## Al(CH3CH(CH2)CH3)2Cp adsorbed on Al-terminated NiAl(100)
r²SCAN+rVV10//rev-vdW-DF2 results
remark: the same calculation in rev-vdW-DF2 missed its lab check on binding energies; a bond is so stretched that an adsorbate may be little more than its pieces; an adsorbate's ring lies on the surface, and has nearly left its metal
G_ads (harmonic), 10 Pa, 200 °C: -1.51 eV
G_ads (harmonic), 10 Pa, 300 °C: -1.18 eV
G_ads (harmonic), 10 Pa, 400 °C: -0.84 eV

## AlHCl2 adsorbed on Al-terminated Ni2Al3(10-11)
r²SCAN+rVV10//rev-vdW-DF2 results
remark: the same calculation in rev-vdW-DF2 missed its lab check on binding energies
G_ads (harmonic), 10 Pa, 200 °C: -1.22 eV
G_ads (harmonic), 10 Pa, 300 °C: -0.96 eV
G_ads (harmonic), 10 Pa, 400 °C: -0.71 eV

## Al(CH₃)F₂ adsorbed on Al-terminated D023-ZrAl₃(110)
r²SCAN+rVV10//rev-vdW-DF2 results
remark: the same calculation in rev-vdW-DF2 missed its lab check on binding energies
G_ads (harmonic), 10 Pa, 200 °C: -0.92 eV
G_ads (harmonic), 10 Pa, 300 °C: -0.65 eV
G_ads (harmonic), 10 Pa, 400 °C: -0.39 eV

## SiF₃I/ZrSi₂(021) (c < a < b setting, Si-terminated)
r²SCAN+rVV10//rev-vdW-DF2 results
remark: the same calculation in rev-vdW-DF2 missed its lab check on binding energies
G_ads (harmonic), 10 Pa, 200 °C: 0.83 eV
G_ads (harmonic), 10 Pa, 300 °C: 1.07 eV
G_ads (harmonic), 10 Pa, 400 °C: 1.31 eV

## CH2CO adsorbed on Al/Ru-terminated RuAl(110)
optB88-vdW//rev-vdW-DF2 results
remark: the same calculation in rev-vdW-DF2 missed its lab check on binding energies; some starts fell apart, so it may be short-lived
G_ads (harmonic), 10 Pa, 200 °C: -0.71 eV
G_ads (harmonic), 10 Pa, 300 °C: -0.44 eV
G_ads (harmonic), 10 Pa, 400 °C: -0.17 eV

## SiCl₃N(CH₃)₂ adsorbed on Ti₅Si₃(0001) exposing both Si and Ti atoms
r²SCAN+rVV10//rev-vdW-DF2 results
remark: the same calculation in rev-vdW-DF2 missed its lab check on binding energies; run without spin, with rev-vdW-DF2's change with spin added; the program warned about an electronic state; some starts fell apart, so it may be short-lived
G_ads (harmonic), 10 Pa, 200 °C: 0.33 eV
G_ads (harmonic), 10 Pa, 300 °C: 0.63 eV
G_ads (harmonic), 10 Pa, 400 °C: 0.92 eV

## CH₃CHCH₂ on the Al/Cu-terminated η2-CuAl(001) surface, with a the longest and b the shortest cell axis
rev-vdW-DF2 results
remark: this method missed its lab check on binding energies
G_ads (harmonic), 10 Pa, 200 °C: 0.04 eV
G_ads (harmonic), 10 Pa, 300 °C: 0.31 eV
G_ads (harmonic), 10 Pa, 400 °C: 0.58 eV

## SiCl₂I₂(ads) on Mo₅Si₃(110) with Si termination
r²SCAN+rVV10//rev-vdW-DF2 results
remark: the same calculation in rev-vdW-DF2 missed its lab check on binding energies
G_ads (harmonic), 10 Pa, 200 °C: 0.56 eV
G_ads (harmonic), 10 Pa, 300 °C: 0.82 eV
G_ads (harmonic), 10 Pa, 400 °C: 1.08 eV

## SiCl4 adsorbed on Ni(111)
rev-vdW-DF2 results
remark: this method missed its lab check on binding energies
G_ads (harmonic), 10 Pa, 200 °C: 0.73 eV
G_ads (harmonic), 10 Pa, 300 °C: 0.96 eV
G_ads (harmonic), 10 Pa, 400 °C: 1.18 eV

## Al(C₂H₅)₂Cl adsorbed on IrAl(110) exposing both Al and Ir atoms
r²SCAN+rVV10//rev-vdW-DF2 results
remark: the same calculation in rev-vdW-DF2 missed its lab check on binding energies
G_ads (harmonic), 10 Pa, 400 °C: -0.36 eV

## adsorbed CH₃CCH on Ir(100)
optB88-vdW//rev-vdW-DF2 results
remark: the same calculation in rev-vdW-DF2 missed its lab check on binding energies
G_ads (harmonic), 10 Pa, 200 °C: -2.22 eV
G_ads (harmonic), 10 Pa, 300 °C: -1.95 eV
G_ads (harmonic), 10 Pa, 400 °C: -1.68 eV

## Al(CH₃)I₂ on the (101) face of Al/Cu-terminated θ-CuAl₂
optB88-vdW//rev-vdW-DF2 results
remark: the same calculation in rev-vdW-DF2 missed its lab check on binding energies; some starts fell apart, so it may be short-lived
G_ads (harmonic), 10 Pa, 200 °C: -0.35 eV
G_ads (harmonic), 10 Pa, 300 °C: -0.08 eV
G_ads (harmonic), 10 Pa, 400 °C: 0.18 eV

## HfI₃ adsorbed on HfN(100) exposing both Hf and N atoms
rev-vdW-DF2 results
remark: this method missed its lab check on binding energies
G_ads (harmonic), 10 Pa, 200 °C: -3.13 eV
G_ads (harmonic), 10 Pa, 300 °C: -2.84 eV
G_ads (harmonic), 10 Pa, 400 °C: -2.55 eV

## adsorbed CF₄ on Pt(111)
rev-vdW-DF2 results
remark: this method missed its lab check on binding energies
G_ads (harmonic), 10 Pa, 200 °C: 0.88 eV
G_ads (harmonic), 10 Pa, 300 °C: 1.08 eV
G_ads (harmonic), 10 Pa, 400 °C: 1.28 eV

## Ni(CH2CHCH2)2 adsorbed on Ni/Si-terminated NiSi(010) (axes b < a < c)
r²SCAN+rVV10//rev-vdW-DF2 results
remark: the same calculation in rev-vdW-DF2 missed its lab check on binding energies; some starts fell apart, so it may be short-lived
G_ads (harmonic), 10 Pa, 200 °C: -2.53 eV
G_ads (harmonic), 10 Pa, 300 °C: -2.22 eV
G_ads (harmonic), 10 Pa, 400 °C: -1.92 eV

## Mo(N(CH3)2)4 adsorbed on Si-terminated tetragonal MoSi2(112)
optB88-vdW//rev-vdW-DF2 results
remark: the same calculation in rev-vdW-DF2 missed its lab check on binding energies; some starts fell apart, so it may be short-lived
G_ads (harmonic), 10 Pa, 200 °C: -1.20 eV
G_ads (harmonic), 10 Pa, 300 °C: -0.81 eV
G_ads (harmonic), 10 Pa, 400 °C: -0.43 eV

## CH₃OH adsorbate on a Si/Ti-terminated (131) slab of C54-type TiSi₂ (bulk axes a < b < c)
RPBE//rev-vdW-DF2 results
remark: the same calculation in rev-vdW-DF2 missed its lab check on binding energies
G_ads (harmonic), 10 Pa, 200 °C: 0.42 eV
G_ads (harmonic), 10 Pa, 300 °C: 0.65 eV
G_ads (harmonic), 10 Pa, 400 °C: 0.88 eV

## BH2F adsorbed on Rh(100)
r²SCAN+rVV10//rev-vdW-DF2 results
remark: the same calculation in rev-vdW-DF2 missed its lab check on binding energies; some starts fell apart, so it may be short-lived
G_ads (harmonic), 10 Pa, 200 °C: 0.77 eV
G_ads (harmonic), 10 Pa, 300 °C: 0.95 eV
G_ads (harmonic), 10 Pa, 400 °C: 1.12 eV

## Al(C₂H₅)₂I(ads) on Al₃Ta(110) with Al termination
rev-vdW-DF2 results
remark: this method missed its lab check on binding energies; some starts fell apart, so it may be short-lived
G_ads (harmonic), 10 Pa, 300 °C: -0.09 eV
G_ads (harmonic), 10 Pa, 400 °C: 0.19 eV

## adsorbed ZnCl₂ on W(110)
rev-vdW-DF2 results
remark: this method missed its lab check on binding energies; some starts fell apart, so it may be short-lived
G_ads (harmonic), 10 Pa, 200 °C: -1.09 eV
G_ads (harmonic), 10 Pa, 300 °C: -0.86 eV
G_ads (harmonic), 10 Pa, 400 °C: -0.64 eV

## HMe-amd adsorbed on Co/Si-terminated CoSi₂(110), HMe-amd: N,N'-dimethylacetamidine
rev-vdW-DF2 results
remark: this method missed its lab check on binding energies
G_ads (harmonic), 10 Pa, 200 °C: -0.34 eV
G_ads (harmonic), 10 Pa, 300 °C: -0.02 eV
G_ads (harmonic), 10 Pa, 400 °C: 0.29 eV

## Al(iPr-amd)(CH3)2 adsorbed on Cu(111), iPr-amd: N,N'-diisopropylacetamidinate
r²SCAN+rVV10//rev-vdW-DF2 results
remark: the same calculation in rev-vdW-DF2 missed its lab check on binding energies
G_ads (harmonic), 10 Pa, 200 °C: 0.17 eV